First-principles data

| crystal | symmetry | case | method | remark | mean electron effective mass [m_e] |
|---|---|---|---|---|---|
| lead zinc telluride PbZnTe2 | #156 | 2D sheet, 2 layers | LDA | - | 0.08 |
| Al5As2P2Sb | #44 | - | r2SCAN | doubtful | 0.32 |
| SbSeCl | P21/m | sheet, 1 layer | PBEsol+D3(BJ) | - | 0.27 |
| Mo5S3Se7 | #8 | - | HSE06+D3(BJ) | doubtful | 0.59 |
| Hf2SSe3 | P21/m | sheet, 1 layer | LDA | doubtful | 0.36 |
| SbVO4 | I41/a | - | r²SCAN+rVV10 | - | 0.87 |
| CsYLuBr7 | Amm2 | - | r2SCAN | - | 0.92 |
| Mo2Te3S | #8 | - | r²SCAN+rVV10 | - | 0.80 |
| silver copper gallium selenide AgCuGa2Se4 | #38 | - | HSE06 | - | 0.11 |
| CaMg2CdTe3Se | #71 | - | HSE06 | - | 0.23 |
| CaAsP2 | #2 | - | MS1 | - | 0.23 |
| zirconium tin sulfide ZrSn2S6 | #162 | 2D sheet, 2 layers | HISS+SOC | - | 0.40 |
| Sr2GeAs2 | #14 | - | mBEEF | - | 0.48 |
| strontium calcium oxide SrCaO4 | #12 | - | PBEsol | - | 0.72 |
| LaZnPS | #166 | - | r2SCAN | - | 0.22 |
| NbSe2Br2 | C2/m | sheet, 1 layer | HISS+SOC | - | 0.91 |
| ZnSiSb2 | #122 | - | r2SCAN | - | 0.16 |
| calcium zinc cadmium nitride Ca4ZnCdN4 | #65 | - | PBEsol | - | 1.03 |
| indium gallium telluride InGa2Te3 | #12 | - | vdW-DF-cx | - | 0.22 |
| Ba3SrZr2S4Te4 | Amm2 | - | r2SCAN | doubtful: the gap is so narrow that the bands may be inverted | 0.29 |
| Rb3KIn4Sb4H4 | #160 | - | PBEsol | - | 0.07 |
| PbAt2 | R-3m | sheet, 3 layers | TASK | - | 0.24 |
| ThSe2Cl2 | #12 | 2D sheet, 2 layers | rVV10 | - | 1.37 |
| gallium aluminum nitride Ga2Al5N7 | #12 | - | PBEsol | - | 0.40 |
| 1T-HfSe2 | #164 | 2D sheet, 4 layers | LDA | - | 0.33 |
| indium gallium niobium oxide InGaNb2O8 | #3 | - | OFR2 | - | 1.32 |
| BaCa3Sb2O | #107 | - | PBEsol | - | 0.16 |
| K2AuBr5 | C2/m | - | PBEsol | doubtful | 0.18 |
| Li3TaNb2Co3Al3 | #44 | - | PBEsol | doubtful | 0.31 |
| Cs3Rb2AuSb2 | R-3m | - | BEEF-vdW | - | 0.19 |
| BiSb3S6 | P21/m | - | r2SCAN | - | 0.30 |
| cesium mercury gallium telluride CsHg2GaTe4 | #23 | - | r²SCAN+D4+SOC | - | 0.26 |